(101)-oriented alpha-cristobalite SiO2 with a silanol number of 4.9 OH/nm2 (all single silanols), reaction O-NbF4* + H2O → O-NbF3(OH)* + HF (co-reactant's ligand exchange; following O-H* + NbF5 → O-NbF4* + HF; the grafted Nb is bonded to one O and one OH of the surface), 1.63 nm² cell by r2SCAN+rVV10 => computed HOMO–LUMO gap of the thin slab before reaction (including surface states) 4.12 eV, computed gap between the highest occupied and lowest unoccupied levels of the thin slab at the transition state (surface states included) 4.66 eV, computed thin-slab band gap including surface states after the reaction and removal of any gaseous product 4.34 eV